{"formula": "CsHI₂", "sg": "I4/mcm, #140", "case": "-1% [100] uniaxial strain", "xc": "HSE06", "computed band gap E_g [eV]": 4.77}
{"formula": "Fe6PtPdNi2", "sg": "P4mm", "xc": "PBEsol", "unit-cell edge length a [angstrom]": 2.649, "cell length c [angstrom]": 17.08, "crystal density [g cm⁻³]": 10.45, "average nearest-neighbour interatomic distance [angstrom]": 2.495, "minimum distance from Ni to its nearest neighbors [angstrom]": 2.442, "first-shell Ni bond distance (max.) [angstrom]": 2.649}
{"formula": "YCu₂GeP", "sg": "I4mm, #107", "xc": "HSE06", "remark": "doubtful: it includes the strain energy of another functional's geometry", "E_f [eV/atom]": -0.62}
{"formula": "CsK₂I₃", "sg": "P3̄m1, #164", "xc": "PET-MAD-S 1.6+D3(BJ) (machine-learned potential)", "lowest zone-centre optic mode frequency (negative when imaginary) [cm⁻¹]": 41.86}
{"formula": "SrScAgTe₃", "sg": "P2₁/m, #11", "xc": "r2SCAN", "hole effective mass m_h* harmonically averaged over directions [mₑ]": 0.374, "shear modulus (VRH average) [GPa]": 18.92, "Hill-averaged Young's modulus [GPa]": 48.83, "Hill-averaged Poisson ratio": 0.291, "polycrystalline longitudinal sound velocity [km/s]": 3.339}
{"formula": "BeCaO2", "sg": "I-42d", "case": "+0.5% biaxial strain in the (001) plane", "xc": "PBEsol", "median of the optical transition energies [eV]": 9.188, "elastic strain energy [meV atom⁻¹]": 0.350, "average in-plane normal stress (+ tensile, − compressive) [GPa]": 1.218}
{"formula": "Co₃PtAl₄", "sg": "Pmmm, #47", "xc": "SevenNet-0 (machine-learned potential)", "remark": "doubtful: it relaxed to a cell whose proportions differ from the given one's by over 8%; without LO-TO splitting", "ω_max(Γ) [cm⁻¹]": 328}
{"formula": "Ta₄FeCu₃", "sg": "P4/mmm, #123", "xc": "r2SCAN", "c33 [GPa]": 256.2, "c44 [GPa]": 91.51, "Hill-averaged Poisson ratio": 0.389, "polycrystalline longitudinal sound velocity [km/s]": 4.390, "v_t (polycrystal) [km/s]": 1.869, "θ_D from elastic constants [K]": 257.3}
{"formula": "Hf₅Co", "sg": "Cmmm, #65", "xc": "HSE06", "computed band gap E_g [eV]": 0.00}
{"formula": "TaPd", "sg": "Pm3̄m, #221", "xc": "PBEsol+DMFT", "largest screened d-shell local moment in the paramagnetic phase [μB]": 0.030, "max. d-shell μ_inst [μB]": 0.844, "quasiparticle mass enhancement factor m*/m_b": 1.017}
{"formula": "UNiGa", "sg": "P6̄2m, #189", "xc": "PBEsol", "bulk modulus [GPa]": 138}
{"formula": "MgPb2ZnS4", "sg": "I-4", "case": "at 4 GPa", "xc": "PET-OMAD-S (machine-learned potential)", "volume per atom [A^3/atom]": 21.2}